amorphous InGaZnO4 (cooled at 3 K/ps), O atom (neighbours Ga at 1.80 Å (which has 4 O), Zn at 1.94 Å (4 O), Zn at 1.99 Å (5 O); 3.3 Å from the defect) at an O vacancy (charge 0; the missing O was bonded to 2 In, 1 Ga and 1 Zn; nearest metals Ga at 1.5 Å, Zn at 1.8 Å, In at 2.0 Å, In at 2.5 Å and Zn at 3.3 Å) | r²SCAN with half a core hole (remark: such values missed their lab check; a learned potential made the glass) | shift of the onset of the O K-edge absorption (relative to the same atom without the defect): -0.27 eV | shift of the centroid of the O K-edge absorption (relative to the same atom without the defect): 0.24 eV